First-principles data

When a Br_{i}⁰ center in TlCdSbBr6 (P312) (supercell size: 27 atoms) is calculated with HSE, the calculated widest gap in the density of states around E_F is 3.097 eV and the calculated ε(lowest unoccupied) − ε(highest occupied) is 0.000 eV.

We ran GGA-PBEsol on the (110) surface of TiPdAu (I4mm) (9.4 Å thick film) and found that its WF is 4.70 eV.